Simulation summary

bare (100) face of W, one impact of a neutral 15 eV He atom, incident along the normal, on a line that passes 1.41 Å from W at the top and 1.74 Å from W at the top, slab at 0 K, at the moment of the greatest force on the projectile
functional: RPBE on r2SCAN geometries
remark: not checked against measurements; one trajectory, not a mean
system potential energy measured from that of the unperturbed target and the free projectile: 14.98 eV

bare (111) face of Pt, one impact of a neutral 14.3 eV Xe atom, at peak projectile force in an impact at 45° to the surface normal on a slab at 0 K, incoming line at perpendicular distances of 1.34 and 1.03 Å from two uppermost Pt atoms
functional: r2SCAN+rVV10 on r2SCAN geometries
remark: not checked against measurements; one trajectory, not a mean
system potential energy measured from that of the unperturbed target and the free projectile: 5.49 eV